BaSnBi (#71) by r²SCAN+rVV10 → number of electrons in occupied 6s states per Bi atom 1.8, occupied Bi 6s band center relative to the Fermi level -11.03 eV, number of electrons in occupied 6p states per Bi atom 3.7, occupied Bi 6p band center relative to the Fermi level -2.60 eV
La3MgBi5 (#193) by r²SCAN+rVV10 → number of electrons in occupied 5d states per La atom 2.1, number of electrons in occupied 4f states per La atom 0.2, occupied La 4f band center relative to the Fermi level -1.09 eV, number of electrons in occupied 6s states per Bi atom 1.7, occupied Bi 6s band center relative to the Fermi level -10.54 eV, number of electrons in occupied 6p states per Bi atom 3.6
Ag2Au4Zn9 (#164) by r²SCAN → number of electrons in occupied 4d states per Ag atom 9.9, occupied Ag 4d band center relative to the Fermi level -5.29 eV, number of electrons in occupied 5d states per Au atom 9.8, occupied Au 5d band center relative to the Fermi level -5.32 eV, number of electrons in occupied 3d states per Zn atom 10, occupied Zn 3d band center relative to the Fermi level -8.00 eV
C10H8N6Se2Zn (#15) by r²SCAN+rVV10 → number of electrons in occupied 3d states per Zn atom 9.9, occupied Zn 3d band center relative to the valence band maximum -5.53 eV, number of electrons in occupied 2p states per C atom 2.6, occupied C 2p band center relative to the valence band maximum -5.17 eV, number of electrons in occupied 2p states per N atom 3.3, occupied N 2p band center relative to the valence band maximum -4.28 eV
Ca6O5F (#12) by r²SCAN → number of electrons in occupied 2p states per O atom 5.4, occupied O 2p band center relative to the Fermi level -6.05 eV, number of electrons in occupied 2p states per F atom 5.8, occupied F 2p band center relative to the Fermi level -10.06 eV
Th3Ir2Ge4 (#12) by r²SCAN → number of electrons in occupied 6d states per Th atom 2.7, occupied Th 6d band center relative to the Fermi level -2.79 eV, number of electrons in occupied 5f states per Th atom 0.5, occupied Th 5f band center relative to the Fermi level -1.86 eV, number of electrons in occupied 5d states per Ir atom 8.0, occupied Ir 5d band center relative to the Fermi level -2.95 eV
PdBiSb (#198) by r²SCAN → number of electrons in occupied 4d states per Pd atom 9.2, occupied Pd 4d band center relative to the Fermi level -3.57 eV, number of electrons in occupied 6s states per Bi atom 1.8, occupied Bi 6s band center relative to the Fermi level -10.95 eV, number of electrons in occupied 6p states per Bi atom 3.1, occupied Bi 6p band center relative to the Fermi level -2.86 eV
Y4NiIr2 (#166) by r²SCAN → number of electrons in occupied 4d states per Y atom 2.1, occupied Y 4d band center relative to the Fermi level -2.36 eV, number of electrons in occupied 3d states per Ni atom 8.9, occupied Ni 3d band center relative to the Fermi level -1.69 eV, number of electrons in occupied 5d states per Ir atom 8.1, occupied Ir 5d band center relative to the Fermi level -2.72 eV
NaCuHfS3 (#11) by r²SCAN → number of electrons in occupied 3d states per Cu atom 9.7, occupied Cu 3d band center relative to the valence band maximum -2.55 eV, number of electrons in occupied 5d states per Hf atom 2.7, number of electrons in occupied 3p states per S atom 4.8, occupied S 3p band center relative to the valence band maximum -3.55 eV
LaScNi2 (#166) by r²SCAN → number of electrons in occupied 3d states per Ni atom 8.9, occupied Ni 3d band center relative to the Fermi level -1.72 eV
Sc4Rh2PtIn (#166) by r²SCAN → number of electrons in occupied 5s states per In atom 1.3, occupied In 5s band center relative to the Fermi level -6.32 eV, number of electrons in occupied 5p states per In atom 2.7, occupied In 5p band center relative to the Fermi level -2.60 eV
Nb2Co5ZnB2 (#127) by r²SCAN → number of electrons in occupied 4d states per Nb atom 4.3, occupied Nb 4d band center relative to the Fermi level -2.97 eV, number of electrons in occupied 3d states per Co atom 7.8, occupied Co 3d band center relative to the Fermi level -2.34 eV, number of electrons in occupied 3d states per Zn atom 9.9, occupied Zn 3d band center relative to the Fermi level -7.15 eV
YbCu2 (#194) by r²SCAN → number of electrons in occupied 5d states per Yb atom 2.2, occupied Yb 5d band center relative to the Fermi level -2.74 eV, number of electrons in occupied 4f states per Yb atom 13.7, occupied Yb 4f band center relative to the Fermi level -0.41 eV, number of electrons in occupied 3d states per Cu atom 9.7, occupied Cu 3d band center relative to the Fermi level -3.15 eV
YbNiH3 (#221) by r²SCAN → number of electrons in occupied 5d states per Yb atom 1.9, occupied Yb 5d band center relative to the Fermi level -5.33 eV, number of electrons in occupied 4f states per Yb atom 13.8, occupied Yb 4f band center relative to the Fermi level -0.27 eV, number of electrons in occupied 3d states per Ni atom 8.9, occupied Ni 3d band center relative to the Fermi level -2.31 eV
NpTe2 (#129) by r²SCAN+rVV10 → number of electrons in occupied 6d states per Np atom 2.1, number of electrons in occupied 5f states per Np atom 4.2, occupied Np 5f band center relative to the Fermi level -1.25 eV, number of electrons in occupied 5s states per Te atom 1.7, occupied Te 5s band center relative to the Fermi level -11.61 eV, number of electrons in occupied 5p states per Te atom 4.2
TaRh4Zn3 (P4/mmm) by r²SCAN → number of electrons in occupied 5d states per Ta atom 3.8, occupied Ta 5d band center relative to the Fermi level -3.59 eV, number of electrons in occupied 4d states per Rh atom 8.6, occupied Rh 4d band center relative to the Fermi level -2.71 eV, number of electrons in occupied 3d states per Zn atom 10, occupied Zn 3d band center relative to the Fermi level -7.12 eV
Sc2Co2CuZn5 (#127) by r²SCAN → number of electrons in occupied 3d states per Zn atom 10, occupied Zn 3d band center relative to the Fermi level -7.50 eV
TlCuScBr6 (C2) by r²SCAN+U+rVV10 → number of electrons in occupied 4p states per Br atom 5.4, occupied Br 4p band center relative to the valence band maximum -1.93 eV
Ag3ZrF7 (#8) by r²SCAN → number of electrons in occupied 4d states per Ag atom 9.9, occupied Ag 4d band center relative to the valence band maximum -0.91 eV, number of electrons in occupied 4d states per Zr atom 1.5, occupied Zr 4d band center relative to the valence band maximum -5.01 eV, number of electrons in occupied 2p states per F atom 5.6, occupied F 2p band center relative to the valence band maximum -3.88 eV
ZrIrPdGa (#216) by r²SCAN → number of electrons in occupied 4d states per Zr atom 2.9, occupied Zr 4d band center relative to the Fermi level -3.41 eV, number of electrons in occupied 5d states per Ir atom 8.0, occupied Ir 5d band center relative to the Fermi level -3.10 eV, number of electrons in occupied 4d states per Pd atom 9.2, occupied Pd 4d band center relative to the Fermi level -3.88 eV
YZnAl (#46) by r²SCAN → number of electrons in occupied 4d states per Y atom 2.4, occupied Y 4d band center relative to the Fermi level -1.91 eV, number of electrons in occupied 3d states per Zn atom 9.9, occupied Zn 3d band center relative to the Fermi level -7.27 eV, number of electrons in occupied 3p states per Al atom 2.6, occupied Al 3p band center relative to the Fermi level -2.52 eV
Na9GdGe4S12 (#5) by r²SCAN → number of electrons in occupied 5d states per Gd atom 1.7, number of electrons in occupied 4f states per Gd atom 7.1, occupied Gd 4f band center relative to the valence band maximum -4.47 eV, number of electrons in occupied 4s states per Ge atom 1.2, occupied Ge 4s band center relative to the valence band maximum -9.27 eV, number of electrons in occupied 4p states per Ge atom 2.3
HgCdNiF6 (P-31c) by r²SCAN+U → number of electrons in occupied 2p states per F atom 5.7, occupied F 2p band center relative to the valence band maximum -2.68 eV
Zr4CN (#74) by r²SCAN → number of electrons in occupied 4d states per Zr atom 2.8, occupied Zr 4d band center relative to the Fermi level -2.41 eV, number of electrons in occupied 2p states per C atom 3.3, occupied C 2p band center relative to the Fermi level -3.69 eV, number of electrons in occupied 2p states per N atom 4.0, occupied N 2p band center relative to the Fermi level -5.26 eV
KCr2O4 (#10) by r²SCAN+U → number of electrons in occupied 3p states per K atom 5.9, occupied K 3p band center relative to the Fermi level -13.01 eV, number of electrons in occupied 3d states per Cr atom 4.0, occupied Cr 3d band center relative to the Fermi level -2.70 eV, number of electrons in occupied 2p states per O atom 5.0, occupied O 2p band center relative to the Fermi level -3.41 eV
PbYInBr6 (#163) by r²SCAN+rVV10 → number of electrons in occupied 6s states per Pb atom 2.0, occupied Pb 6s band center relative to the valence band maximum -7.00 eV, number of electrons in occupied 6p states per Pb atom 1.4, number of electrons in occupied 4d states per Y atom 1.7, number of electrons in occupied 5s states per In atom 1.9, occupied In 5s band center relative to the valence band maximum -2.19 eV
CuMnGaS4 (#91) by r²SCAN → number of electrons in occupied 4p states per Ga atom 1.7, number of electrons in occupied 3p states per S atom 4.7, occupied S 3p band center relative to the valence band maximum -3.57 eV
Na3Y2InO6 (#12) by r²SCAN → number of electrons in occupied 2p states per O atom 5.1, occupied O 2p band center relative to the valence band maximum -1.13 eV
LaIn2Bi3 (#65) by r²SCAN+rVV10 → number of electrons in occupied 5d states per La atom 2.3, occupied La 5d band center relative to the Fermi level -2.18 eV, number of electrons in occupied 4f states per La atom 0.2, occupied La 4f band center relative to the Fermi level -1.28 eV, number of electrons in occupied 5s states per In atom 1.6, occupied In 5s band center relative to the Fermi level -4.42 eV
Sc4Ru2PdSn (#166) by r²SCAN → number of electrons in occupied 5s states per Sn atom 1.4, occupied Sn 5s band center relative to the Fermi level -8.35 eV, number of electrons in occupied 5p states per Sn atom 3.2, occupied Sn 5p band center relative to the Fermi level -3.16 eV
Sc11Pd4Al9 (#65) by r²SCAN → number of electrons in occupied 3d states per Sc atom 1.9, occupied Sc 3d band center relative to the Fermi level -1.95 eV, number of electrons in occupied 4d states per Pd atom 9.2, occupied Pd 4d band center relative to the Fermi level -4.06 eV, number of electrons in occupied 3p states per Al atom 2.5, occupied Al 3p band center relative to the Fermi level -2.47 eV
PrPt2B2C (#139) by r²SCAN → number of electrons in occupied 2p states per C atom 3.4, occupied C 2p band center relative to the Fermi level -4.62 eV